Computed values

At the HSE06 level, Ba$_{5}$Al$_{6}$ [P-6m2, #187] shows an enthalpy of formation of -0.25 eV/atom.
At the r²SCAN level, Hf$_{3}$SiO [Cmcm, #63] (under 3 GPa pressure) shows a unit-cell parameter a of 3.412 Å, a b of 10.88 Å, a c of 8.320 Å, a crystallographic density D$_{x}$ of 12.46 g cm⁻³, an average nearest-neighbor distance of 2.332 Å and a shortest Si–X distance (X in the first shell) of 2.640 Å.
At the r²SCAN level, HfTiPt$_{10}$ [C2/m, #12] shows a calculated bandgap energy of 0.00 eV.
According to HSE06+D3, carbon disulphide [R-3c, #167] has a crystallographic density D$_{x}$ of 1.391 g cm⁻³, an average nearest-neighbor distance of 1.542 Å, a unit-cell parameter a of 12.54 Å, a c of 16.03 Å and a mean first-shell distance at the S site of 1.542 Å. When CS2 (phase not stated) is measured, the density is 1.5539 g/cm³ (157.5 K).
According to r²SCAN, Y4RuNi3 [I4/mmm] (+1.5% biaxial strain in the (001) plane) has a density of states within about 0.4 eV of the Fermi energy of 0.613 states/eV per atom, a strain energy per atom of 4.206 meV/atom and an average in-plane stress (tensile positive) of 2.466 GPa.
According to r²SCAN, Ti$_{3}$MoSe$_{6}$ [R-3, #148] has a crystallographic density D$_{x}$ of 5.752 g cm⁻³, an average nearest-neighbor distance of 2.583 Å, a unit-cell parameter a of 6.323 Å, a c of 17.84 Å and a mean first-shell distance at the Ti site of 2.626 Å.
At the GGA-PBEsol level, CoNi$_{4}$Ru$_{2}$Al$_{4}$ [P3m1, #156] shows a calculated bandgap energy of 0.00 eV.
According to HISS, Sn$_{4}$TeS$_{7}$ [P3m1, #156] (+3% biaxial (0001) strain at constant perpendicular cell length) has an electron effective mass m* of 0.48 m_0.
According to MACE-MPA-0 (machine-learned potential), Ru$_{3}$Ag$_{2}$Co$_{2}$ [C2/m, #12] has an incompressibility of 160 GPa.
At the HSE06 level, Au3CuSn3 [R-3] shows a calculated bandgap energy of 0.00 eV.
At the GGA-PBEsol level, 21R-silicon carbide [R3m, #160] (uniaxial strain ∥ [1-100]: -3%) shows a unit-cell parameter a of 3.018 Å, a c of 53.01 Å, a crystallographic density D$_{x}$ of 3.283 g cm⁻³, an average nearest-neighbor distance of 1.859 Å, a shortest Si–X distance (X in the first shell) of 1.858 Å and a longest center-to-vertex distance in the Si coordination polyhedron of 1.891 Å. Measurements on unstrained SiC (21R, R3m) find a = 3.08, c = 52.89 Å. Measurements on unstrained SiC (hexagonal, P63mc) find a density of 3.17 g/cm³ (single crystal, specific gravity).
At the GGA-PBEsol level, Pt$_{2}$Al [Pnma, #62] (+2.4% biaxial (010) strain at constant perpendicular cell length) shows a density of states within about 0.4 eV of the Fermi energy of 0.384 states/eV per atom, a strain energy per atom of 23.52 meV/atom and an average in-plane stress (tensile positive) of 10.18 GPa.